Computed values

Electron transport in YAgS2 (space group P3m1) was studied in HSE06 + SOC, where its Seebeck coefficient (1e+18 cm⁻³ doping, 300 K) equals -624 μV K⁻¹, its Seebeck coefficient (1e+19 cm⁻³ doping, 300 K) equals -427 μV K⁻¹, its Seebeck coefficient (1e+20 cm⁻³ doping, 300 K) equals -235 μV K⁻¹ and its Seebeck coefficient (1e+21 cm⁻³ doping, 300 K) equals -87 μV K⁻¹.

Within r2SCAN, SiP2O7 (space group P6_3/m) is found to have a frequency of the most intense IR-active phonon of 1144 cm-1, an I_IR of the strongest band of 3458 km/mol, a total IR intensity of 9858 km/mol and a highest LO frequency of the IR-active modes of 1291 cm-1.